{"compound": "monoclinic TiBiNaO4", "space_group": "#14", "method": "r2SCAN+rVV10", "holes' least distance to the next band, among the states near their edge [eV]": 0.00, "hole mass in the lightest direction [mₑ]": 0.94, "distance from the holes' edge to the other spin's [eV]": 0.00, "holes' distance to the next band at their edge [eV]": 0.00}